Calculated properties

compound  case  method  remark  result
Mo(CH2CHCH2)Cp(CO)2 adsorbed on Mo(110) precovered with 4.6 NH per nm²  periodic surface cell of 1.75 square nanometres  rev-vdW-DF2  -  Bader charge on the adsorbate (net) -2.95 e; change in surface work function after adsorption -0.36 eV; ω_max of the adsorbate (harmonic) 3156 1/cm
hexafluorobutadiene adsorbed on hydroxylated bixbyite Y2O3(111), with 3.1 bridging OH per nm²  molecular adsorption, coverage 0.52 nm⁻²  r²SCAN+rVV10  at best metastable, as a reacted form is lower in r2SCAN+rVV10  Bader charge on the adsorbate (net, positive for electron loss) -0.34 e; ΔE_vac on adsorption 0.66 eV
Ru(cyclo[CCHCHCHCHCH])(chd) adsorbed on Ru(10-11)  chd: 1,3-cyclohexadiene  rev-vdW-DF2  -  Bader charge on the adsorbate (net) -0.44 e; ΔΦ_ads at an area of 1.59 nm² per adsorbate -0.95 eV; ω_max of the adsorbate (harmonic) 3087 1/cm
CH2F2 on amorphous SiO2 with 4.1 OH/nm²  molecular adsorption, coverage 0.69 nm⁻²  r²SCAN+rVV10  one small patch, and a learned potential made the glass; the surface is metastable, as it has a lower form  Bader charge on the adsorbate (net, positive for electron loss) 0.00 e; ΔE_vac on adsorption 0.19 eV
TiBr4 adsorbed on Ir(111), with a quarter layer of O in fcc hollows (2×2)  coverage 0.98 per nm², intact  r²SCAN+rVV10  at best metastable, as a reacted form is lower in r2SCAN+rVV10; a bond of the surface opens  Bader charge on the adsorbate (net, positive for electron loss) 0.30 e; Φ(with adsorbate) − Φ(without adsorbate) -0.03 eV
Co(CO)3(NO) on the Si(100)-(2×1):H surface, one H on every dimer atom  molecular adsorption, coverage 0.85 nm⁻²  r²SCAN+rVV10  at best metastable, as a reacted form is lower in r2SCAN+rVV10  Bader charge on the adsorbate (net, positive for electron loss) -0.04 e; ΔE_vac on adsorption -0.13 eV
adsorbed NH3 on the hydroxylated (001) surface of monoclinic HfO2, with 7.6 bridging OH groups per nm²  molecular adsorption, coverage 0.95 nm⁻²  r²SCAN+rVV10  -  Bader charge on the adsorbate (net, positive for electron loss) 0.08 e; ΔE_vac on adsorption -0.65 eV
Ti(CH3CH(CH3)O)3 adsorbed on Si-terminated C49-TiSi2(021) (axes a < c < b)  -  rev-vdW-DF2  -  Bader charge on the adsorbate (net) -0.42 e; ΔΦ_ads at an area of 1.9 nm² per adsorbate -1.06 eV; ω_max of the adsorbate (harmonic) 3026 1/cm
CH3N(CH)CH3 adsorbate on Co(0001)  -  rev-vdW-DF2  -  Bader charge on the adsorbate (net) -0.34 e; ΔΦ_ads at an area of 0.85 nm² per adsorbate -1.27 eV; ω_max of the adsorbate (harmonic) 3025 1/cm
C* on Rh(211)  -  rev-vdW-DF2  -  Bader charge on the adsorbate (net) -0.52 e; ΔΦ_ads at an area of 1.07 nm² per adsorbate 0.03 eV; ω_max of the adsorbate (harmonic) 554 1/cm
Al(C2H5)Cl on Al-terminated θ-CuAl2(001)  -  rev-vdW-DF2  -  Bader charge on the adsorbate (net) 0.05 e; ΔΦ_ads at an area of 1.46 nm² per adsorbate 0.14 eV; ω_max of the adsorbate (harmonic) 2973 1/cm
O* on Cu(111)  -  rev-vdW-DF2  -  Bader charge on the adsorbate (net) -0.94 e; ΔΦ_ads at an area of 0.9 nm² per adsorbate 0.22 eV; ω_max of the adsorbate (harmonic) 438 1/cm
benzotriazole adsorbed on amorphous Al2O3 with 7.2 OH per nm²  molecular adsorption, coverage 0.90 nm⁻²  r²SCAN+rVV10  one small patch, and a learned potential made the glass; the surface is metastable, as it has a lower form  Bader charge on the adsorbate (net, positive for electron loss) -0.04 e; ΔE_vac on adsorption -0.87 eV
Hf(NH3)F3 adsorbed on Hf/N-terminated HfN(100)  -  rev-vdW-DF2  the program warned about an electronic state  Bader charge on the adsorbate (net) -0.51 e; ΔΦ_ads at an area of 1.03 nm² per adsorbate -0.56 eV; ω_max of the adsorbate (harmonic) 3404 1/cm
Mo/N-terminated β-Mo2N(001) with adsorbed Mo(NH3)(CO)4  -  rev-vdW-DF2  -  Bader charge on the adsorbate (net) -2.09 e; ΔΦ_ads at an area of 1.62 nm² per adsorbate -0.22 eV; ω_max of the adsorbate (harmonic) 3463 1/cm
BH3 adsorbed on the (0001) face of β-Si3N4 carrying 6.0 × 10¹⁴ cm⁻² NH2 and 6.0 × 10¹⁴ cm⁻² NH  molecular adsorption, coverage 0.67 nm⁻²  r²SCAN+rVV10  -  Bader charge on the adsorbate (net, positive for electron loss) -0.07 e; ΔE_vac on adsorption 0.84 eV
CH3C(CH3)CH3* on N/Ti-terminated TiN(100)  -  rev-vdW-DF2  -  Bader charge on the adsorbate (net) -0.56 e; ΔΦ_ads at an area of 1.07 nm² per adsorbate 0.45 eV; ω_max of the adsorbate (harmonic) 2970 1/cm
CH2NCH adsorbed on Ni/Si-terminated NiSi(010) (axes b < a < c)  -  rev-vdW-DF2  -  Bader charge on the adsorbate (net) -1.76 e; ΔΦ_ads at an area of 1.16 nm² per adsorbate -0.41 eV; ω_max of the adsorbate (harmonic) 3006 1/cm
Ta(CH3C(CH2)CH3)Br4 adsorbate on the Al-terminated Al3Ta(110) slab  -  rev-vdW-DF2  -  Bader charge on the adsorbate (net) -2.56 e; ΔΦ_ads at an area of 1.4 nm² per adsorbate 1.00 eV; ω_max of the adsorbate (harmonic) 3001 1/cm
adsorbed BF3 on 4H-SiC(0001):H with every surface Si site bearing one H  molecular adsorption, coverage 1.02 nm⁻²  r²SCAN+rVV10  -  Bader charge on the adsorbate (net, positive for electron loss) -0.03 e; ΔE_vac on adsorption 0.07 eV
Ni(CH3CH(CH2)CH3)Cl adsorbed on Al/Ni-terminated NiAl(110)  -  rev-vdW-DF2  -  Bader charge on the adsorbate (net) -1.03 e; ΔΦ_ads at an area of 0.94 nm² per adsorbate -0.39 eV; ω_max of the adsorbate (harmonic) 3000 1/cm
OH adsorbed on Si-terminated tetragonal MoSi2(112) precovered with 7.3 O per nm²  1.24 nm² cell  rev-vdW-DF2  the surface itself rearranges; the layer rearranges into a lower form than its reference; the layer has a lower arrangement that the search missed; may include a further rebuilding of the surface  Bader charge on the adsorbate (net) -0.85 e; change in surface work function after adsorption -0.40 eV; ω_max of the adsorbate (harmonic) 3584 1/cm
CHNH2/TaSi2(10-12) (Si-terminated)  -  rev-vdW-DF2  the surface itself rearranges  Bader charge on the adsorbate (net) -1.01 e; ΔΦ_ads at an area of 1.53 nm² per adsorbate -0.41 eV; ω_max of the adsorbate (harmonic) 3414 1/cm